DFT results

When Si₂GeSn (space group Fmm2, orthorhombic) (at 2 GPa) is calculated with mBJ, the theoretical direct band gap is 0.715 eV.